Simulation summary

## SrSbO₂Cl (010) surface (P2₁/m), 6.2 Å thick film
SevenNet-0 (machine-learned potential) results
surface energy σ: 0.39 J/m²